gaseous Ge(Me-amd)2, name: bis(N,N'-dimethylacetamidinato)germanium / ωB97X-D3(BJ) / shortest center-to-ligand Ge-N distance: 1.978 angstrom / longest Ge–N distance from the central atom to a ligand: 2.249 angstrom / N-Ge-N bond angle (min.): 62 deg / maximum N-Ge-N angle: 135 deg